Computed values

[r2SCAN meta-GGA] grain-boundary Ag in fcc Cu (Σ19 symmetric tilt, (331) plane, [1-10] axis), solute coverage of one atom per 1.11 nm² (remark: not checked against measurements): solute segregation energy at the fracture surface, lowest-energy site of both surfaces, relative to a substitutional site in bulk Cu (negative means attraction to the surface) = -0.76 eV